Simulation summary

GaBe₂CuS₄ (I4̄2m); DD-r2SCANH with spin-orbit coupling; calculated band-gap energy 3.71 eV
CuAl₂(211)/CoPt(001) interface; r2SCAN+rVV10; ideal work of separation 4.13 J m-2; shortest nearest-neighbor distance across the interface 2.43 Å; contact potential difference -0.974 eV
cubic GeTe(100)/tetragonal PbTiO₃(210) interface; r2SCAN+rVV10; shortest nearest-neighbor distance across the interface 1.87 Å; interfacial dipole 0.854 eV
GeSe(100)/trigonal Pr₂O₃(011̄1) stack; r2SCAN+rVV10 with HSE06 band edges (remark: 4f levels left out); valence band offset of GeSe with respect to Pr₂O₃ 2.30 eV; conduction band offset of GeSe with respect to Pr₂O₃ -1.56 eV
BiAlCdTe (R3m); r2SCAN; D_calc 5.89 g/cm³; energy relative to competing phases 2 meV per atom; cohesive energy (E_coh) 2.59 eV/atom
2D heterostructure phosphorene/SnS₂; r2SCAN+rVV10 with HSE06 band edges (remark: unreliable, as it has next to no gap); conduction band offset of phosphorene with respect to SnS₂ 0.934 eV
V₂MoO₈(010) with an Au(110) overlayer; r2SCAN+rVV10 with HSE06 band edges (remark: this method failed a lab check: a barrier's change between two metals on one substrate); n-type barrier height -0.0136 eV; p-type barrier height 1.96 eV
Im-3m Li(100) on P4/mmm FePt(001); r2SCAN+rVV10; ideal work of separation 3.16 J m-2; shortest nearest-neighbor distance across the interface 2.57 Å; contact potential difference -2.06 eV
GaAs₀.₇₅P₀.₂₅/AlAs interface grown on AlAs(001); HSE06 + SOC; conduction band offset of AlAs with respect to GaAs₀.₇₅P₀.₂₅ -0.0104 eV; valence band offset of GaAs₀.₇₅P₀.₂₅ with respect to AlAs 0.535 eV; calculated bandgap of GaAs₀.₇₅P₀.₂₅ 1.47 eV; calculated bandgap of AlAs 1.99 eV
Fm-3m Al(100) on P6/mmm LaZn5(10-10); r2SCAN+rVV10; ideal work of separation 2.36 J m-2; shortest nearest-neighbor distance across the interface 2.45 Å; contact potential difference 0.205 eV
Ba₃SnO(110)/rhombohedral MoS₂(0001) interface; r2SCAN+rVV10 (remark: this method failed a lab check: work of separation); ideal work of separation 0.679 J m-2
Mg₃Sb₂(0001)/Sr₂Ta₂O₇(010) stack; r2SCAN+rVV10 with HSE06 band edges; valence band offset of Mg₃Sb₂ with respect to Sr₂Ta₂O₇ 4.32 eV; conduction band offset of Mg₃Sb₂ with respect to Sr₂Ta₂O₇ 0.484 eV
RuTe₂(100)/HgCdTe₂(001) [zincblende (100)] stack; r2SCAN+rVV10 with HSE06 band edges; valence band offset of RuTe₂ with respect to HgCdTe₂ -0.428 eV; conduction band offset of RuTe₂ with respect to HgCdTe₂ -0.160 eV
ZnWO₄(110)/CsGeI₃(112̄0) interface; r2SCAN+rVV10; ideal work of separation 0.496 J m-2; shortest nearest-neighbor distance across the interface 1.95 Å; interfacial dipole 0.950 eV
Ir(111)/Al₂SiO₅(101) interface; r2SCAN+rVV10 (remark: this method failed a lab check: a work of adhesion's change between two substrates); ideal work of separation 0.870 J m-2; metal–substrate work of adhesion Wa (not exceeding 2σ_metal) 0.874 J m-2; wetting angle θ 134 degrees
Pmn21 Ag3AsS4(010) on I41/a CaZnF4(112); r2SCAN+rVV10; ideal work of separation 0.547 J m-2; shortest nearest-neighbor distance across the interface 2.41 Å; interfacial dipole -0.228 eV
LaScO₃/LaAl₀.₂₅Lu₀.₇₅O₃ interface grown on BaSnO₃(001); a dielectric-dependent hybrid + SOC (remark: this method failed a lab check: barrier for electrons); conduction band offset of LaAl₀.₂₅Lu₀.₇₅O₃ with respect to LaScO₃ 0.657 eV
monolayer PbI2 on CoSi2(110); r2SCAN+rVV10; unrelaxed work of separation W_sep 0.254 J m-2; interfacial spacing 3.49 Å; WF of the contact 4.98 eV; shift of the vacuum level caused by the 2D overlayer -0.322 eV
In(101)/InAs(111)A interface; r2SCAN+rVV10 (remark: this method failed a lab check: work of separation); ideal work of separation 1.06 J m-2
MoSi₂(001)/cubic La₂O₃(110) interface; r2SCAN+rVV10 (remark: this method failed a lab check: work of separation); ideal work of separation 1.57 J m-2
CuTiSiAs(111) surface (P4/nmm); r2SCAN; surface energy γ 1.40 J m-2
GaAs/Al0.3125Ga0.6875As on GaAs(001); HSE06 + SOC; conduction band offset of Al₀.₃₁₂₅Ga₀.₆₈₇₅As with respect to GaAs 0.233 eV; valence band offset of GaAs with respect to Al₀.₃₁₂₅Ga₀.₆₈₇₅As 0.180 eV; calculated bandgap of GaAs 1.30 eV; calculated bandgap of Al₀.₃₁₂₅Ga₀.₆₈₇₅As 1.72 eV
Ni₂As (Cmc2₁); r2SCAN; formation energy -0.24 eV/atom
ZrH₂(101)/AgAlTe₂(110) interface; r2SCAN+rVV10; shortest nearest-neighbor distance across the interface 2.35 Å; interfacial dipole -0.503 eV
Pr₂O₂Te(103)/RbLuSe₂(101̄4) stack; r2SCAN+rVV10 with HSE06 band edges (remark: 4f levels left out); valence band offset of Pr₂O₂Te with respect to RbLuSe₂ 0.447 eV; conduction band offset of Pr₂O₂Te with respect to RbLuSe₂ 0.0393 eV
R-3m Ba3V2O8(0001) on Fd-3m Si(111); r2SCAN+rVV10 with HSE06 band edges; valence band offset of Ba₃V₂O₈ with respect to Si -1.17 eV; conduction band offset of Ba₃V₂O₈ with respect to Si 3.06 eV
In(101)/Sc₅Ge₃(101̄0) interface; r2SCAN+rVV10; ideal work of separation 2.15 J m-2; shortest nearest-neighbor distance across the interface 2.77 Å; contact potential difference 0.786 eV
InBi(102)/Ru(101̄1) interface, fit 4; r2SCAN+rVV10; ideal work of separation 2.68 J m-2; shortest nearest-neighbor distance across the interface 2.68 Å; contact potential difference -0.859 eV
Pt(001)/PbF₂(111) interface; r2SCAN+rVV10 (remark: this method failed a lab check: a work of adhesion's change between two substrates); ideal work of separation 0.890 J m-2; metal–substrate work of adhesion Wa (not exceeding 2σ_metal) 0.887 J m-2; wetting angle θ 130 degrees
NiSi2 on CdSe(0001); r2SCAN; areal energy density of the interface 0.970 J m-2
Y₂C₃(110)/PtCoO₂(0001) interface, fit 2; r2SCAN+rVV10; ideal work of separation 4.92 J m-2; shortest nearest-neighbor distance across the interface 2.12 Å; contact potential difference -4.95 eV
Cr₂AlC(0001)/WC(112̄0) interface; r2SCAN+rVV10; ideal work of separation 5.65 J m-2; shortest nearest-neighbor distance across the interface 2.26 Å; contact potential difference -0.117 eV